DFT results

r²SCAN run on Hf2TiC3 (P-3m1), (10-10) surface, 8.3 Å film finished: γ_surf = 4.15 J m⁻²
r²SCAN run on tetragonal Mg₄SnPbP₄ (I-42m) finished: atomic volume = 21.5 Å3/atom
GGA-PBEsol run on ordered Ta₀.₇₅Nb₀.₂₅S₂, Se_S defect (next to 1 Nb and 2 Ta) in a sheet, sublattice concentration 1/24 finished: cell length a = 6.609 angstrom, thickness d from the bottommost to the topmost atom = 3.325 angstrom, average of the 3 shortest interatomic distances from the doping site = 2.591 angstrom, relative variation of the area per atom = 0.287 %
r²SCAN run on monoclinic Nb₃Mo₄(100) slab (C2/m), t_film = 10.1 Å (remark: doubtful: it includes the strain energy of another functional's geometry) finished: γ_surf = 3.31 J m⁻²
r2SCAN+D3(BJ) run on gamma-GaSe (R3m), free-standing 2D crystal, thickness 1 layer (remark: doubtful: it includes the strain energy of another functional's geometry) finished: formation enthalpy = -0.64 eV per atom
GGA-PBEsol run on tetragonal SnSi₂(101) slab (I4₁/amd), 12.0 Å layer with hydrogen surface passivation finished: film thickness t between the outermost non-hydrogen atom centers = 10.96 angstrom, shortest distance between non-H atoms = 2.336 angstrom
GGA-PBE run on YSe (Immm) finished: average DOS within approximately ±0.4 eV of the Fermi level = 0.463 states/eV per atom
GGA-PBE run on rhombohedral ordered InGa₀.₅Al₀.₅O₃ (R3) finished: direction-averaged hole mass mh (harmonic mean) = 1.753 m0, enthalpy of mixing ΔH_mix from the R3 end members In₃AlO₆ and Ga₃AlO₆ = 11.14 meV/atom